With r²SCAN+rVV10//rev-vdW-DF2, we obtain for Mo(CH2CHCH2)Cp(CO) adsorbed on Mo(321) (remark: the same calculation in rev-vdW-DF2 missed its lab check) a formation energy (against Mo(s), CH4(g), H2O(g) and H2(g)) of 6.20 eV.